| Crystal | Space group | Case | Method | Remark | ΔE$_{f}$ [eV atom⁻¹] | experimental value |
|---|---|---|---|---|---|---|
| Sn8SSe3Te4 | C2/m | - | PET-MAD-S 1.6 (machine-learned potential) | - | -0.34 | - |
| ordered LiBr$_{0.5}$Cl$_{0.5}$ | Imma, #74 | - | DFT-PBEsol | - | -1.76 | - |
| LaCu$_{4}$Al$_{8}$ | I4/mmm, #139 | - | rev-vdW-DF2 | - | -0.31 | - |
| ordered Hf$_{0.5}$Zr$_{0.5}$N | P4/mmm, #123 | - | r2SCAN+rVV10 | - | -2.07 | - |
| B2 W$_{0.5}$Mo$_{0.5}$ | Pm$\bar{3}$m, #221 | - | DFT-PBEsol | - | -0.01 | - |
| PdSe | F-43m | - | SCAN | doubtful: it includes the strain energy of another functional's geometry | -0.11 | - |
| LaTiO$_{3}$ | P3m1, #156 | - | DFT-PBEsol | - | -2.95 | - |
| AuCuSn | I4/mmm, #139 | - | PBEsol+D3(BJ) | - | -0.16 | - |
| Au$_{2}$Ag$_{3}$Pd$_{3}$In$_{2}$ | Pm, #6 | Pm-ordered, unlike-pair fraction 29% | PET-OMAD-S (machine-learned potential) | - | -0.08 | - |
| NiAs-type AlAs | - | - | BLYP | - | -0.31 | AlAs (F-43m): formation enthalpy -116.32 kJ/mol (298.15 K) |
| Sn$_{2}$CdS$_{3}$ | P$\bar{3}$m1, #164 | - | SevenNet-l3i5 (machine-learned potential) | - | -0.43 | - |
| Ti6ZnSn | P-6m2 | - | DFT-PBE | - | -0.22 | - |
| CdAl$_{2}$O$_{4}$ | R3m, #160 | - | DFT-PBE | doubtful: it includes the strain energy of another functional's geometry | -2.33 | CdAl2O4 (cubic): formation enthalpy -1916.9 kJ/mol (298 K) |
| phenacite-type Ge$_{3}$N$_{4}$ | - | starting from the P63 structure | DFT-PBE | doubtful | 0.01 | Ge3N4 (phase not stated): formation enthalpy -15.7 kcal/mol (298 K) |
| InGaAlSb3 | Cm | Cm order with 57% unlike pairs | PBE+D3(BJ) | doubtful: it includes the strain energy of another functional's geometry | -0.09 | - |
| LaRhSi$_{3}$ | I4mm, #107 | - | rSCAN | doubtful: it includes the strain energy of another functional's geometry | -0.86 | - |
| GeZnSi2O6 | R3 | - | PW91 | doubtful: it includes the strain energy of another functional's geometry | -2.03 | - |
| TaNb$_{2}$PO$_{10}$ | P$\bar{4}$, #81 | - | DFT-PBEsol | - | -2.60 | - |
| Au$_{6}$GaAlCl$_{12}$ | R$\bar{3}$m, #166 | - | SevenNet-l3i5 (machine-learned potential) | doubtful: it relaxed to a cell whose proportions differ from the given one's by over 8% | -0.42 | - |
| Ge$_{2}$Au$_{2}$Te$_{5}$ | P$\bar{3}$m1, #164 | - | PET-OMat-S (machine-learned potential) | doubtful: it includes the strain energy of another functional's geometry | -0.06 | - |
| Si$_{4}$C$_{3}$Ge | Amm2, #38 | - | DFT-r2SCAN | - | 0.16 | - |
| Ag2SeP | R-3m | - | DFT-PBE | - | 0.20 | - |
| VSi | Amm2 | - | DFT-r2SCAN | - | -0.34 | - |
| AsGaS2Te | Imm2 | - | DFT (LDA) | doubtful: it includes the strain energy of another functional's geometry | -0.21 | - |